Pca2_1 HfO2 (010) slab in vacuum (6 cation layers), polar axis c, 2×1 cell, bare, doped with 1 Al for Hf and 1 interstitial H per 53 Å² cell, dopants in the second cation layer at the face with the higher vacuum level before doping by PBEsol on r2SCAN+rVV10 geometries (remark: not checked against measurements) → solution energy (taking up corundum and H2O and giving off monoclinic HfO2) -0.573 eV per Al, change on doping in the vacuum-level step (face with the higher vacuum level before doping minus face with the lower vacuum level before doping) -0.33 eV